First-principles data

SrLiNaSiO₄ [I-4]; HSE06; highest zone-center phonon frequency of the computed cell 882.4 cm^-1; mixing energy relative to Li₂SrSiO₄ and Na₂SrSiO₄ in the I-42m structure -12.89 meV/atom; mh* (harmonic average over directions) 6.512 m0
Zn₄CdTe₅ [P3m1], (0001) plane strained biaxially by +1%; LDA; theoretical minimum direct energy gap 0.754 eV